[PBEsol+DMFT] Sn3V2S3Se7 (P3m1): largest long-lived d-shell local moment in the paramagnetic state = 1.401 μB, largest instantaneous d-electron local moment = 2.086 μB, quasi-particle mass in units of the bare band mass = 2.184
[PBEsol+DMFT] Ga4Co5Fe (P4/mmm): largest long-lived d-shell local moment in the paramagnetic state = 2.519 μB, largest instantaneous d-electron local moment = 2.744 μB
[PBEsol+DMFT] Ir2Mo5VZr4 (Amm2), under +2.4% shear between [100] and [001]: largest long-lived d-shell local moment in the paramagnetic state = 0.191 μB, largest instantaneous d-electron local moment = 1.872 μB, quasi-particle mass in units of the bare band mass = 1.083
[PBEsol+DMFT] Ti2CoS4 (C2/m), at a pressure of 2 GPa: largest long-lived d-shell local moment in the paramagnetic state = 0.570 μB, largest instantaneous d-electron local moment = 1.538 μB, quasi-particle mass in units of the bare band mass = 1.664
[PBEsol+DMFT] RhLi3H6 (C2/m): largest long-lived d-shell local moment in the paramagnetic state = 0.000 μB, largest instantaneous d-electron local moment = 1.052 μB
[PBEsol+DMFT] CaRhCoP2 (I-4m2), at 8 GPa: largest long-lived d-shell local moment in the paramagnetic state = 0.358 μB, largest instantaneous d-electron local moment = 1.395 μB, quasi-particle mass in units of the bare band mass = 1.451
[PBEsol+DMFT] trinickel tetraselenide (Fd-3m), (001) biaxial strain, ε = +0.5%: largest long-lived d-shell local moment in the paramagnetic state = 0.124 μB, largest instantaneous d-electron local moment = 1.093 μB, quasi-particle mass in units of the bare band mass = 1.298
[PBEsol+DMFT] Al4Fe5Ge (P4/mmm): largest long-lived d-shell local moment in the paramagnetic state = 0.585 μB, largest instantaneous d-electron local moment = 1.724 μB, quasi-particle mass in units of the bare band mass = 1.618